r²SCAN predicts that Lu3AuN [Pm-3m] has a volume of 19.5 Å³ per atom.
r2SCAN+U predicts that CrUO6 [I-4] has a volume of 19.2 Å³ per atom.
r2SCAN+rVV10 gives Bi2ScTe3Cl3 [R-3] a volume of 32.0 Å³ per atom.
r²SCAN predicts that As2S [C2/c] has a volume of 29.4 Å³ per atom.